formula  symmetry  theory  E_form [eV atom⁻¹]
TaTe5  Cmcm, no. 63  rev-vdW-DF2  -0.14